DFT results

Cr3Pt4Cu [P4/mmm] by GGA-PBEsol (remark: not the ground state) -> B0 266 GPa